4H-SiC [P63mc], interstitial N, 4H polytype, neutral, 1 unpaired electron, 1e20 defects/cm³, averaged over directions | PBEsol (partly with r²SCAN force constants) + T-matrix and Boltzmann transport (remark: the same calculation in r2SCAN missed its lab check; leaves out scattering by the defect's spin or reorientation; from a small supercell, whose images affect the defect strongly) | lattice thermal conductivity κ$_L$ at 300 K with the defect modeled as a massless force-constant perturbation 209 W/mK